First-principles data

formula & symmetry & system & theory & remark & result \\
\hline
MgZnO$_{2}$ & Pmc2$_{1}$ & Ir$_\text{Zn}$, ordered alloy & DFT-HSE06 & - & d$_{min}$(Ir–O), q = +3 1.84 Å; off-center displacement of Ir (charge state +3) 0.32 Å; d$_{min}$(Ir–O), q = +2 1.93 Å; off-center displacement of Ir (charge state +2) 0.35 Å; d$_{min}$(Ir–O), q = +1 2.05 Å; off-center displacement of Ir (charge state +1) 0.29 Å \\
Dy2O3 & Ia-3 & Ir on Dy's site, on the 8a site with 6 O neighbours at a mean 2.28 Å & DFT-r2SCAN & this charge state isn't settled & d$_{min}$(Ir–O), q = -4 2.06 Å; off-center displacement of Ir (charge state -4) 1.41 Å \\